MoY₂O₆ (space group C2/c, No. 15) / r2SCAN / Bader partial charge averaged over Y sites 2.28 e / Bader partial charge averaged over Mo sites 2.81 e / Bader partial charge averaged over O sites -1.23 e
NaYI₄O₁₂ (space group Cc, No. 9) / r2SCAN+rVV10 / Bader partial charge averaged over Na sites 0.90 e / Bader partial charge averaged over Y sites 2.35 e / Bader partial charge averaged over I sites 2.72 e / Bader partial charge averaged over O sites -1.18 e